{"compound": "In atom dissolved interstitially in amorphous TaN", "system": "optimized from starting points in the largest free-volume pockets, avg. over sites", "method": "PBEsol on r²SCAN geometries", "remark": "the same calculation in r2SCAN missed its lab check; a learned potential made the glass; an estimate, as the glass settled further at some sites; single hops understate the barrier to diffusion", "solution energy at the saddle point of the lowest-barrier hop, relative to bulk In [eV]": 5.25}